DFT results

When the transition state of the gas-phase reaction MoO2Br2 + SiH3NHSiH3 → MoO2(N(SiH3)2)Br + HBr (singlet path; second reactant: a molecular model of an imide bridge; surface modeled: silicon nitride) is calculated with ωB97X-D3(BJ), the H-Br distance (forming bond) is 1.57 angstrom and the Mayer bond order of the incipient H···Br bond is 0.70.

We ran HSE06-D3(BJ)//r2SCAN+rVV10 on the reaction Si2H5* → SiH* + SiH4(g) (elimination from an adsorbed fragment; the group's SiH3 leaves with one of its own H atoms) at two bonded surface atoms (Ge-Si2H5 and Ge-H) on Si(110) surface with its remaining dangling bonds terminated by H (surface cell area 1.25 nm²) (remark: not checked against measurements) and found that its ΔE_rxn (separated products) is 2.12 eV.

We ran CCSD(T)//ωB97X-D3(BJ) on the gas-phase dissociative electron attachment e⁻ + MoMeF4 → MoF4 + CH3⁻ (remark: not checked against measurements) and found that its thermodynamic threshold energy at 0 K is 1.84 eV.

When niobium-site tin in B-niobium pentoxide is calculated with HSE06 (remark: the host's gap is unsure; not checked against measurements), the ε(0/−1) − E_v is 1.02 eV and the E_c − ε(0/−1) is 3.15 eV.

We ran HISS on regular In-O bond near the a-Al2O3/a-InGaZn4O7 interface (2.0 Å into the amorphous InGaZn4O7 from interface 2, total charge 0, reaction: among the atoms of In-O + HF, a step that breaks In-O, Zn-F, Zn-O, Zn-O, O-H and Al-O and forms In-F, Zn-O, Zn-O, Zn-F, O-Al, Al-O and O-H) (remark: one path at one site in one model; not checked against measurements) and found that its initial-state energy relative to the isolated neutral site and gas-phase HF is -0.11 eV and its energy of the final state with respect to the neutral site plus free HF is -0.91 eV.

When gaseous TiCl2Br (name: bromodichlorotitanium) is calculated with binary-encounter-Bethe (BEB) theory on Hartree-Fock orbitals with an ωB97M-V threshold (remark: not checked against measurements; its ionization threshold is unsure; Hartree-Fock's electronic state may differ from DFT's), the maximum total electron ionization cross section σ_max is 13.2 Å² and the position of the maximum in the electron ionisation cross-section is 68 eV.

When tin-site niobium in rutile tin dioxide (P42/mnm, no. 136) (charge +1, atom: Sn with 6 O at 2.04 to 2.12 Å, 3.2 Å from the defect) is calculated with PBEsol ΔSCF on r2SCAN geometries (remark: such values missed their lab check, which had only other elements), the change in tin 3d binding energy from its perfect-crystal value is 0.48 eV.

We ran ωB97M-V//ωB97X-D3(BJ) on the gas-phase reaction HfCpCl3 + SiH(OSiH3)3 → Hf(Si(OSiH3)3)CpCl2 + HCl (second reactant: a molecular model of a hydride; surface modeled: silica) (remark: not checked against measurements; another of the model's groups binds in the highest saddle, which may lie too low) and found that its singlet TS enthalpy relative to isolated reactants (T = 298 K) is 202.4 kJ mol⁻¹.

We ran r2SCAN ΔSCF on r2SCAN+rVV10 geometries on a P atom (bonded to 4 Mo of the surface) of reacted PH3 (split into P (on Mo) and 3 × H (on Mo)) on bare (110)-oriented molybdenum surface (adsorption density 0.89 nm⁻²) (remark: its lab check passed, but had no case like this; other products may be lower) and found that its phosphorus 2p3/2 electron binding energy below the Fermi level after calibration against a single experimental peak is 127.97 eV.

We ran optB86b-vdW on r2SCAN geometries on vacancy-mediated migration of ruthenium in cubic TiC (titanium carbide) (Fm-3m, no. 225) (substitutional on the C site, paired with V_C) (remark: the same calculation in r2SCAN missed its lab check) and found that its extrinsic diffusion activation energy (fixed vacancy concentration) is 1.90 eV.

We ran PBEsol on substitutional F (F_Ti) in the off-centre configuration in orthorhombic TiSi2 (titanium disilicide) (Fddd, no. 70) (lattice parameters ordered a < b < c) (remark: not checked against measurements) and found that its relative formation energy of F (most stable site = 0) under extreme Ti-rich conditions, at which a native defect forms at no energy cost is 3.49 eV, its relative formation energy of F (most stable site = 0) under extreme Si-rich conditions, at which a native defect forms at no energy cost is 0.00 eV and its formation energy relative to the most stable F site, at the midpoint of the chemical potential range is 0.84 eV.

We ran DD-r2SCAN on C on N's site next to a vacancy of N in beta-Si3N4 (P63/m) (in its lowest form at each charge) (remark: not checked against measurements) and found that its P_min (q = 0), lowest principal value of the elastic dipole tensor P_ij (P > 0 for expansion) is 0.1 eV, its intermediate principal elastic dipole component, charge 0 (sign convention: positive = expansive) is 0.5 eV and its P_1 in the 0 charge state (elastic dipole principal values ordered P_1 ≥ P_2 ≥ P_3, positive for dilatation of the crystal) is 3.0 eV.

When the reaction Co(acac)2* → Co(CH3C(O)CHC(CH2)O)(acac)* + H* on Si-terminated CoSi2(111) (acac: acetylacetonate) is calculated with harmonic transition-state theory on optB88-vdW//rev-vdW-DF2 (remark: the same calculation in rev-vdW-DF2 missed its lab check on barriers), the log10 k_f(200 °C) in s⁻¹ is 11.0, the log10 k_f(300 °C) in s⁻¹ is 11.6, the log10 k_f(400 °C) in s⁻¹ is 12.0, the log10 of the reverse rate constant in s⁻¹ at 300 °C, per site at unit coverages is 5.8 and the log10 of the reactive sticking coefficient at 300 °C is 0.0.

We ran r2SCAN+rVV10 on tBuSH adsorbed on α-cristobalite SiO2(101) with 4.9 single silanols per nm² (molecular adsorption, coverage 0.61 nm⁻²) and found that its surface distortion energy is 0.12 eV, its adsorbate preparation energy is 0.00 eV, its interaction term of the adsorption energy, with adsorbate and surface in their deformed geometries is -0.75 eV and its E_ads,nl (nonlocal dispersion part of the adsorption energy) is -0.24 eV.

When the Al(CH3CH(CH3)O)(C2H5)2 surface species on γ-TiAl(110) cut so that Al forms the outermost layer is calculated with rev-vdW-DF2 (remark: some starts fell apart, so it may be short-lived), the shortest bond from adsorbate Al to surface Al is 2.65 angstrom, the d(Al_ads–Ti_surf), shortest is 2.84 angstrom, the d(C_ads–Al_surf), shortest is 2.17 angstrom, the d(O_ads–Al_surf), shortest is 1.89 angstrom, the longest Al-C bond length in the adsorbate is 2.32 angstrom and the longest C-C bond length in the adsorbate is 1.54 angstrom.

When an In atom (bonded to 6 O; 2.74 Å from the defect) at interstitial H (charge +1; as a hydroxyl; nearest metals Zn at 2.4 Å, Ga at 2.4 Å, In at 2.7 Å, Zn at 3.1 Å and In at 3.1 Å) in In-Ga-Zn oxide (amorphous, 1:3:2 metal atomic ratio) is calculated with LAK on r2SCAN geometries (remark: such values missed their lab check, which had only other elements; a learned potential made the glass), the C_Q (e²qQ/h) of ¹¹⁵In is -204 MHz.